Q: What does HSE give for CuAu-ordered CuInS2 (P-4m2) (+1% biaxial strain in the (001) plane)?
A: The lowest optical phonon frequency at Γ (imaginary shown as negative) is 68.86 cm-1.

Q: What does evGW@r2SCAN give for RbCsSc2Se4 (P-6m2, hexagonal)?
A: The calculated E_gap is 3.46 eV.

Task: estimate the r2SCAN+D3(BJ) result for In6AlAs6Sb (R3m, rhombohedral) (remark: doubtful: it includes the strain energy of another functional's geometry).
Answer: formation enthalpy -0.34 eV per atom

Q: What does r²SCAN give for In5NP3As (Imm2, orthorhombic) (-1% [100] uniaxial strain)?
A: The length of lattice vector a is 4.095 Å, the lattice parameter b is 4.054 Å, the unit cell dimension c is 28.61 Å, the crystal density is 5.285 g/cm^3, the mean nearest-neighbor separation is 2.462 Å and the shortest bond length from N to its first coordination sphere is 2.272 Å.

Task: estimate the r²SCAN result for gamma''-NbNi3 (I4/mmm).
Answer: calculated E_gap 0.00 eV

Task: estimate the SevenNet-l3i5 (machine-learned potential) result for TiOsAl2 (F-43m, cubic).
Answer: formation enthalpy -0.39 eV per atom

Task: estimate the GGA-PBEsol result for Au2Sc2SeS3 (Cm, monoclinic).
Answer: lowest optical phonon frequency at Γ (imaginary shown as negative) 46.20 cm-1

Q: What does DFT-LDA give for RuCu2Ti (F-43m)?
A: The near-Fermi-level density of states (DOS, window half-width ≈ 0.2 eV) is 0.317 states/eV per atom and the average band velocity magnitude at E_F is 3.546 10⁵ m/s.

Q: What does HSE give for Pt3Ag (Cmmm) (remark: without LO-TO splitting)?
A: The top zone-centre optical mode is 211 cm-1.

Task: estimate the GGA-PBEsol result for Zr4InAl (P-6m2, hexagonal).
Answer: volume per atom 20.8 Å3/atom

Q: What does GGA-PBEsol give for vacancy-ordered double perovskite Cs2TeCl6 (Fm-3m)?
A: The hole effective mass (harmonic mean over directions) is 2.099 mₑ, the polycrystalline shear modulus in the Voigt-Reuss-Hill approximation is 6.18 GPa, the E_Hill is 15.63 GPa, the C11 is 17.65 GPa, the C12 is 7.77 GPa and the C44 is 7.18 GPa.

Q: What does r2SCAN+SOC give for vanadium(IV) telluride (P-3m1, trigonal)?
A: The magnetic moment per atom is 0.43 Bohr magnetons per atom.

Task: estimate the r²SCAN result for lithium zinc phosphide (F-43m, cubic) (at 6 GPa).
Answer: calculated direct gap E_g,dir 2.645 eV

Q: What does r²SCAN give for CaSc2PdPt (Cmcm, orthorhombic)?
A: The lowest optical phonon frequency at Γ (imaginary shown as negative) is 60.62 cm-1.

Task: estimate the LAK result for Fe3GaSn2 (P6/mmm).
Answer: largest local magnetic moment (spin contribution) 2.616 μ_B

Q: What does GAM give for HfSn2GeO8 (Cmm2, orthorhombic) (remark: doubtful: it includes the strain energy of another functional's geometry)?
A: The formation enthalpy is -1.84 eV per atom.